bcc Nd: calculated and measured properties

### Density
| source | value | notes |
|---|---|---|
| expt. | 6.8 g/cm³ | bcc |
| r²SCAN | 6.68 g/cm³ | calculated |